When NaF$_{2}$H [R$\bar{3}$m, no. 166] is calculated with HSE06@PBE, the computed band gap is 9.15 eV.